Computed values

formula & symmetry & case & method & γ$_{surf}$ [J/m^2] \\
\hline
Rb$_{2}$Se$_{2}$O$_{7}$ & C2/c, no. 15 & (001) surface plane & r2SCAN & 0.21 \\
GaSi$_{3}$Se & P$\bar{3}$m1, no. 164 & (0001) surface plane & r²SCAN+rVV10 & 0.13 \\
L12 Ir$_{3}$Zr & Pm$\bar{3}$m, no. 221 & (110) surface plane & r²SCAN+rVV10 & 3.30 \\
CoMn$_{7}$ & Im$\bar{3}$m, no. 229 & (110) surface plane & r2SCAN & 1.63 \\
Li3CaSbO5 & P-1 & (1-22) surface & r2SCAN & 0.93 \\
VTl$_{3}$Se$_{4}$ & I$\bar{4}$3m, no. 217 & (110) surface plane & r2SCAN & 0.14 \\
MgAgCs$_{3}$Se$_{2}$I$_{2}$ & I$\bar{4}$m2, no. 119 & (105) surface plane & r2SCAN & 0.25 \\
FeCoGe2(100) & P2_1 & - & r2SCAN & 1.19 \\